Computed values

| Formula | System | Theory | Remark | Distance from the Mn atom to its nearest neighbour, Te (charge +2) [Å] |
|---|---|---|---|---|
| rhombohedral dibismuth tritelluride | Mn interstitial defect | HSE06 | this charge state isn't settled | 2.91 |